compound; case; functional; remark; segregation energy relative to the film center (negative = favorable) [eV per Al]
unsupported 6-cation-layer ZrO2 (101) slab cleaved from the tetragonal P42/nmc phase; indexed on a 3.6 × 3.6 × 5.2 Å cell, 1×2 cell, bare, doped with 2 Al for Zr and 1 O vacancy per 91 Å² cell, dopants in the outermost cation layer; PBEsol on r2SCAN+rVV10 geometries; the same calculation in r2SCAN+rVV10 missed its lab check; -0.299